We ran r²SCAN+rVV10 on a Fe<sub>Co</sub> center in intermetallic CoAuSn<sub>2</sub> (P-3m1, No. 164) (1-in-9 replacement) (remark: doubtful) and found that its net μ<sub>spin</sub> per cell is 1.766 Bohr magnetons.

We ran DFT-r2SCAN on a neutral V<sub>Sc</sub> center (site 2 of 2) in scandium indium aluminum nitride Sc<sub>3</sub>InAl<sub>2</sub>N<sub>6</sub> (C2/m, No. 12) (36 atoms per supercell) (remark: doubtful: the moment doesn't fit the electron count, so bands are partly filled on this k-mesh) and found that its net μ<sub>spin</sub> per cell is 2.815 Bohr magnetons and its highest spin moment of any atom is 0.437 Bohr magnetons.

When a neutral V<sub>K</sub> center in K<sub>2</sub>MgCl<sub>2</sub>I<sub>2</sub> (I4/mmm, No. 139) (35 atoms per supercell) is calculated with DFT-r2SCAN, the net μ<sub>spin</sub> per cell is 0.995 Bohr magnetons and the highest spin moment of any atom is 0.115 Bohr magnetons.

We ran DFT-PBEsol on a neutral Hg<sub>S</sub> center (site 1 of 4) in Cd<sub>6</sub>HgS<sub>4</sub>Se<sub>3</sub> (R3m, No. 160) (42 atoms per supercell) (remark: doubtful) and found that its net μ<sub>spin</sub> per cell is 0.222 Bohr magnetons and its highest spin moment of any atom is 0.023 Bohr magnetons.

When a neutral Cd<sub>Te</sub> center (site 3 of 3) in ordered Cd<sub>0.5</sub>Hg<sub>0.5</sub>S<sub>0.5</sub>Te<sub>0.5</sub> (P3m1, No. 156) (36 atoms per supercell) is calculated with OFR2, the net μ<sub>spin</sub> per cell is 0.007 Bohr magnetons and the highest spin moment of any atom is 0.000 Bohr magnetons.

We ran DFT-PBEsol on a Te<sub>Ca</sub> center in lime (CaO) (1-in-16 replacement) (remark: doubtful: the run may have ended in a false, metastable or unconverged electronic or spin state) and found that its net μ<sub>spin</sub> per cell is 2 Bohr magnetons and its highest spin moment of any atom is 0.492 Bohr magnetons.

We ran DFT-r2SCAN on a neutral V<sub>Li</sub> center (8-fold site) in lithium ruthenium hydride Li<sub>4</sub>RuH<sub>6</sub> (R-3c, No. 167) (44 atoms per supercell) and found that its net μ<sub>spin</sub> per cell is 1 Bohr magnetons and its highest spin moment of any atom is 0.271 Bohr magnetons.

When Ge substituting for Nb in palmierite-type Ba3Nb2O8 (R-3m) (1 in 4) is calculated with DFT-PBEsol, the net μ<sub>spin</sub> per cell is 1 Bohr magnetons and the highest spin moment of any atom is 0.299 Bohr magnetons.

We ran r²SCAN+rVV10 on a neutral Cl interstitial in MnNiCl6 (P-31m) (24-atom cell) and found that its net μ<sub>spin</sub> per cell is 16 Bohr magnetons and its highest spin moment of any atom is 3.659 Bohr magnetons.

We ran MGGAC on Mo substituting for Sn in 4H-SnS2 (P63mc) (1 in 8) and found that its net μ<sub>spin</sub> per cell is 2.033 Bohr magnetons and its highest spin moment of any atom is 1.626 Bohr magnetons.

When a Hf<sub>V</sub> center in tetragonal zircon BiVO<sub>4</sub> (25% Hf doping) is calculated with PBE0 (remark: doubtful), the net μ<sub>spin</sub> per cell is 0.250 Bohr magnetons and the highest spin moment of any atom is 0.029 Bohr magnetons.

When a neutral Li<sub>Al</sub> center in lithium zinc aluminum oxide LiZn<sub>2</sub>AlO<sub>4</sub> (I-42m, No. 121) (40 atoms per supercell) is calculated with vdW-DF, the net μ<sub>spin</sub> per cell is 1.999 Bohr magnetons and the highest spin moment of any atom is 0.281 Bohr magnetons.

When a Co<sub>Zn</sub> center in ecandrewsite (ZnTiO<sub>3</sub>) (1-in-8 replacement) is calculated with PBEsol+SOC, the net μ<sub>spin</sub> per cell is 2.995 Bohr magnetons, the highest spin moment of any atom is 2.516 Bohr magnetons and the maximum absolute m<sub>orb</sub> over all atomic sites is 0.155 Bohr magnetons.

When a Mn<sub>Mg</sub> center in α-Mg<sub>3</sub>N<sub>2</sub> (1-in-24 replacement) is calculated with DFT-r2SCAN, the net μ<sub>spin</sub> per cell is 5 Bohr magnetons and the highest spin moment of any atom is 3.975 Bohr magnetons.

When a H<sub>O</sub> center (5-fold site) in calcium zirconium oxide Ca<sub>2</sub>ZrO<sub>4</sub> (Pbam, No. 55) (1-in-16 replacement) is calculated with BEEF-vdW, the net μ<sub>spin</sub> per cell is 0.996 Bohr magnetons and the highest spin moment of any atom is 0.289 Bohr magnetons.

We ran PBEsol+U on a neutral Cl<sub>N</sub> center in RbNiC<sub>2</sub>N<sub>2</sub>Cl (I4/mmm, No. 139) (28 atoms per supercell) and found that its net μ<sub>spin</sub> per cell is 4 Bohr magnetons and its highest spin moment of any atom is 1.770 Bohr magnetons.

When Sb substituting for Se (next to 3 Zr) in ZrSn3S6Se2 (P3m1) (1 in 6) is calculated with rVV10 (remark: doubtful: the moment doesn't fit the electron count, so bands are partly filled on this k-mesh), the net μ<sub>spin</sub> per cell is 0.750 Bohr magnetons and the highest spin moment of any atom is 0.213 Bohr magnetons.

When a Si<sub>B</sub> center (site 2 of 4) in ordered Ga<sub>0.75</sub>Al<sub>0.25</sub>BN<sub>2</sub> (P3m1, No. 156) (25% Si doping) is calculated with DFT-PBEsol (remark: doubtful), the net μ<sub>spin</sub> per cell is 0.200 Bohr magnetons and the highest spin moment of any atom is 0.022 Bohr magnetons.

When As substituting for O (site 2 of 3) in Ca3TeO6 (P21/c) (1 in 24) is calculated with DFT-r2SCAN, the net μ<sub>spin</sub> per cell is 1 Bohr magnetons and the highest spin moment of any atom is 0.414 Bohr magnetons.

When a neutral Vac_{O} center (3-fold site) in rhombohedral TbC₃O₆H₃ (No. 160) (26-site supercell) is calculated with DFT-HSE06, the net μ<sub>spin</sub> per cell is 12 Bohr magnetons and the highest spin moment of any atom is 5.939 Bohr magnetons.

We ran DFT-r2SCAN on a Ge<sub>As</sub> center (site 1 of 2) in Ga<sub>5</sub>As<sub>3</sub>Se<sub>3</sub> (Pmm2, No. 25) (1-in-12 replacement) (remark: doubtful: the moment doesn't fit the electron count, so bands are partly filled on this k-mesh) and found that its net μ<sub>spin</sub> per cell is 0.778 Bohr magnetons and its highest spin moment of any atom is 0.119 Bohr magnetons.

We ran DFT-PBEsol on a neutral V<sub>As</sub> center in ordered AlP<sub>0.5</sub>As<sub>0.25</sub>Sb<sub>0.25</sub> (Amm2, No. 38) (32 atoms per supercell) (remark: doubtful: the moment doesn't fit the electron count, so bands are partly filled on this k-mesh) and found that its net μ<sub>spin</sub> per cell is 0.556 Bohr magnetons and its highest spin moment of any atom is 0.040 Bohr magnetons.

When Fe substituting for W in 2H-WSe2 (P63/mmc) (1 in 8) is calculated with DD-r²SCANH, the net μ<sub>spin</sub> per cell is 2 Bohr magnetons and the highest spin moment of any atom is 2.906 Bohr magnetons.

We ran HLE16 on a Hf<sub>Mg</sub> center in MgGeP<sub>2</sub> (I-42d, No. 122) (1-in-8 replacement) (remark: doubtful) and found that its net μ<sub>spin</sub> per cell is 2 Bohr magnetons and its highest spin moment of any atom is 1.090 Bohr magnetons.